Calculated properties

- TiNb2Si6 (space group C222): DFT-PBEsol (remark: without LO-TO splitting) ω_max(Γ) 407 cm⁻¹
- Hf2ZrTiO8 (space group P-42m), neutral Zr interstitial, 24-atom cell: DFT (r2SCAN) largest host-atom relaxation distance 2.508 Å
- Cd2GeAs4 (space group Pnma), In substituting for Ge, 1 in 4: DFT (r2SCAN) a 7.276 Å, b lattice parameter 7.565 Å, c 12.79 Å, average distance from the impurity site to the 4 nearest atoms 2.618 Å, change in average atomic volume 1.361 %
- Mg₂VNi₉ (space group P4/mmm): GAM (remark: doubtful: the average over energy may be far from the value at the Fermi level itself, and can even change the other way) density of states N(E) averaged over approximately EF ± 0.4 eV 0.993 states/eV per atom, spin polarization P close to the Fermi level -43.82 %
- RbNaMgO₂, slab model of the (001) surface, about 9 Å thick (on the ordered crystal's own axes), with Cs for the outermost Rb: DFT (LDA) valence band maximum below the vacuum level 3.2 eV
- Rb2MnI6 (space group Fm-3m), (111) surface, 12.8 Å film: mTASK total magnetic moment per atom 0.3 μB per atom
- Ca₃Pd₄Bi₂ (space group C2/m): DFT (r2SCAN) a 10.24 Å, b lattice parameter 4.637 Å, c 9.003 Å
- Fe₄SeS₅ (space group C2): SevenNet-0 (machine-learned potential) (remark: doubtful: it relaxed to a cell whose proportions differ from the given one's by over 8%) formation energy -0.4 eV atom⁻¹